We ran r2SCAN+rVV10 with HSE06 band edges on I4/mmm Ba4Sb2O(001) on Pnma Sr2Ge(001) and found that its valence offset (film less substrate) is -0.61 eV and its conduction offset (film less substrate) is -0.44 eV.